crystal; space group; case; functional; remark; result
MgCd2Se3; P-3m1; (10-10) slab, 6.8 Å film; hybrid DFT (HSE06); -; calculated energy band gap 1.59 eV
Pb3Hf2SnO9; P3m1; N atom occupying an O lattice site (site 2 of 3), 1 in 18; BLYP; -; "total magnetic moment per cell 1.001 Bohr magnetons; max. atomic spin moment ms 0.490 Bohr magnetons"
RhCo3Pt; R3m; -; r2SCAN+rVV10; -; "density of states within about 0.2 eV of the Fermi energy 0.856 states/eV per atom; electron spin polarization in an energy window around EF -55.51 %; max. atomic spin moment ms 2.121 Bohr magnetons"
MgHg5SeTe5; P1; neutral Hg monovacancy (site 1 of 5), 36-atom cell, from the pure elements; DFT (r2SCAN); -; formation energy E_f 1.73 eV
Li2TlAsS4; I-42m; (100) slab, 6.6 Å film; HSE12+SOC; -; electron affinity (EA) 3.47 eV
Ca2ZnGa4Al3; P-4m2; Sn atom occupying a Zn lattice site, 1 in 4; vdW-DF3-opt1; -; density of states within about 0.4 eV of the Fermi energy 0.232 states/eV per atom
V2TaNbO8; Immm; -; DFT (r2SCAN); -; formation enthalpy -2.83 eV/atom
VW2GeSi5; I4mm; neutral Si on the Ge site, 36-atom cell, from the pure elements; hybrid DFT (HSE06); doubtful: it includes the strain energy of another functional's geometry; formation energy E_f -0.53 eV
La5Si2Te; Fmmm; neutral Te-on-Si antisite (site 1 of 2), 32-atom cell, from the pure elements; DFT (r2SCAN); doubtful: this method may have relaxed the cell to another structure than the given one; formation energy E_f -1.35 eV
NiAl5; P4/mmm; -; EAM (force field); -; lowest zone-centre optic mode frequency (negative when imaginary) 107.4 cm-1
MgLaPt; P4/nmm; (100) slab, 6.3 Å film; DFT (r2SCAN); -; electron work function 3.24 eV
RbK3Na2As2; P3m1; neutral Na vacancy (site 2 of 2), 32-atom cell; DFT (r2SCAN); -; "average outward displacement of the defect's nearest neighbors 0.155 angstrom; largest displacement of a host atom 0.265 angstrom"
CuGeF6; P-1; neutral F monovacancy (site 2 of 3), 32-atom cell; SOGGA11; -; "total magnetic moment per cell 3 Bohr magnetons; max. atomic spin moment ms 0.653 Bohr magnetons"
RuB; P63/mmc; (10-10) slab, 12.3 Å film; HSE12s; -; calculated energy band gap 0.00 eV
Ag2TeSe4; Pbam; As atom occupying a Se lattice site (2-fold site), 1 in 16; DFT-PBEsol; -; density of states within about 0.4 eV of the Fermi energy 0.404 states/eV per atom
Nb2W3Mo6; C2/m; (100) slab, 14.2 Å film; DFT (LDA); doubtful: it includes the strain energy of another functional's geometry; surface energy per unit area 3.44 J m-2